Simulation summary

monoclinic Ti3N2O3 in Cm, (010) plane strained biaxially by -0.5% | DFT-r2SCAN | E(ε) − E(0) 0.667 meV per atom | mean in-plane stress (negative in compression) -1.588 GPa
cubic TiAgTl2F6 in Fm-3m, (001) plane strained biaxially by +1% | DFT-PBE | E(ε) − E(0) -0.130 meV per atom | mean in-plane stress (negative in compression) 0.316 GPa
1T-SnSe2, (0001) plane strained biaxially by +1% | LDA+SOC | E(ε) − E(0) 1.592 meV per atom | mean in-plane stress (negative in compression) 1.028 GPa
Fe3NiB4 in Pmn21, +0.75% biaxial strain in the (100) plane | SevenNet-0 (machine-learned potential) | E(ε) − E(0) 0.573 meV per atom | mean in-plane stress (negative in compression) 1.543 GPa